compound	system	method	remark	lower limit of log10 of the uptake rate on TiN(100) over that on SiO2 (250 °C)	lower limit of log10 of the uptake rate on TiN(100) over that on SiO2 (350 °C)	upper limit of log10 of the uptake rate on TiN(100) over that on SiO2 (250 °C)	upper limit of log10 of the uptake rate on TiN(100) over that on SiO2 (350 °C)
bare TiN(100) versus amorphous SiO2 with 4.1 OH per nm²	initial uptake of tricarbonyl(trimethylenemethane)ruthenium after the inhibitor aniline (100 Pa; a full layer wherever it stays), precursor at 10 Pa	transition-state theory on optB88-vdW//r2SCAN+rVV10 (no better than guessing on published processes)	r2SCAN+rVV10 missed its lab check on sticking probabilities; first steps on ideal surfaces, not a film's selectivity; one patch of a glass that a learned potential made; the limits are for a further step that takes 1 s or no time; the reference surface relaxed to a lower form; the slab has a lower form; this approach missed its lab check on selectivity; uptake on TiN(100) is rough	-42.1	-35.5	-39.9	-31.6